compound  symmetry  method  ΔE_f [eV/atom]  measured
Cl6 Rb1 Ta1  C2/c, #15  r²SCAN+rVV10  -1.9  Cl6 Rb1 Ta1 (phase not stated): formation enthalpy = -1363.9 kJ/mol (single crystal, 298 K)
Cs1 Cu1 Hf1 Te3  Cmcm, #63  r²SCAN+rVV10  -0.9  -
F2 O3 Sn2  C2/m, #12  DFT-r2SCAN  -2.0  -
C4 O4 Ti7  P3m1, #156  r²SCAN+rVV10  -2.0  -
Au3 Ge1 Pb1  P4mm, #99  DFT-PBE  0.0  -
Fe1 Si1 Ti1  P-62m, #189  DFT-r2SCAN  -0.6  -
Al1 Bi1 O6 Sr2  Fm-3m, #225  DFT-r2SCAN  -2.5  -
As1 Co1 O4  I4_1md, #109  r²SCAN+U  -1.3  -